DFT results

When beryllium cadmium tin arsenide (BeCdSn₂As₄) in I4̄2m, tetragonal is calculated with r2SCAN+rVV10, the density is 5.53 g/cm³, the energy above competing phases is 10 meV/atom and the cohesive energy is 3.26 eV/atom.

We ran DFT-r2SCAN on ZnGa₂O₄ spinel and found that its density is 6.15 g/cm³, its energy above competing phases is -56 meV/atom and its cohesive energy is 4.62 eV/atom. In the lab, it shows a density of 6.17 g/cm³ (spinel, single crystal).

We ran DFT-r2SCAN on cadmium zirconium titanium nitride (CdZr₂Ti₂N₃) in P6₃/mmc, hexagonal (non-spin-polarized) and found that its density is 6.76 g/cm³, its cohesive energy is 6.03 eV/atom and its states at Fermi level is 0.461 per eV per atom.

We ran DFT-r2SCAN on MgPd₄Au₄ intermetallic in I4/mmm, tetragonal and found that its density is 14.16 g/cm³, its energy above competing phases is 9 meV/atom, its cohesive energy is 3.82 eV/atom and its states at Fermi level is 0.32 per eV per atom.

We ran DFT-r2SCAN on UFeGa intermetallic in P6̄2m, hexagonal and found that its density is 11.70 g/cm³, its energy above competing phases is 132 meV/atom, its cohesive energy is 4.46 eV/atom and its states at Fermi level is 1.17 per eV per atom.

When CaO3 in Aea2 is calculated with DFT-r2SCAN, the density is 3.03 g/cm³, the energy above competing phases is 89 meV/atom and the cohesive energy is 4.19 eV/atom.

We ran r2SCAN+rVV10 on CaMg2N2 in P-3m1 and found that its density is 2.98 g/cm³, its energy above competing phases is -56 meV/atom and its cohesive energy is 4.12 eV/atom.

When scandium hafnium sulfide (Sc₂HfS₄) in C2/m, monoclinic is calculated with r2SCAN+rVV10, the density is 4.86 g/cm³, the energy above competing phases is 36 meV/atom, the cohesive energy is 5.97 eV/atom and the states at Fermi level is 0.32 per eV per atom.

We ran r2SCAN+D4 on Ac4Ir2I in R-3m and found that its density is 9.32 g/cm³, its energy above competing phases is 11 meV/atom and its states at Fermi level is 0.56 per eV per atom.

When zirconium vanadium carbide (Zr₂V₂C₃) in C2/m, monoclinic is calculated with revTPSS, the density is 6.18 g/cm³ and the states at Fermi level is 0.42 per eV per atom.

We ran DFT-r2SCAN on NaAsS₂ in P2₁/c, monoclinic and found that its density is 2.85 g/cm³, its energy above competing phases is -42 meV/atom and its cohesive energy is 3.17 eV/atom. Measurements on it find a density of 2.86 g/cm³ (monoclinic, directly measured density).

We ran DFT-r2SCAN on Zn2Sn2Sb3As in C2 and found that its density is 5.60 g/cm³, its energy above competing phases is 11 meV/atom and its cohesive energy is 2.61 eV/atom.

When lithium indium selenide (Li₅InSe₄) in P2₁/m, monoclinic is calculated with DFT-r2SCAN, the density is 3.76 g/cm³, the energy above competing phases is 37 meV/atom and the cohesive energy is 3.28 eV/atom.

We ran DFT-r2SCAN on SrMg₃SiN₄ in I4₁/a, tetragonal and found that its density is 3.62 g/cm³, its energy above competing phases is -48 meV/atom and its cohesive energy is 4.60 eV/atom.

We ran optB86b-vdW on niobium sulfide (Nb₃S₂) in I4/mmm, tetragonal and found that its density is 6.65 g/cm³, its energy above competing phases is 72 meV/atom and its states at Fermi level is 0.42 per eV per atom.

When scandium titanium phosphide (ScTiP) in Pnma, orthorhombic is calculated with DFT-r2SCAN, the density is 4.11 g/cm³, the energy above competing phases is 24 meV/atom, the cohesive energy is 5.25 eV/atom and the states at Fermi level is 0.46 per eV per atom.